Calculated properties

Rb<sub>2</sub>PtH<sub>4</sub> (I4/mmm), in the unit cell of K<sub>2</sub>PtH<sub>4</sub>
functional: DFT-PBEsol
bulk modulus: 28 GPa

NiSe (P42/mmc)
functional: PET-OMat-S (machine-learned potential)
bulk modulus: 83 GPa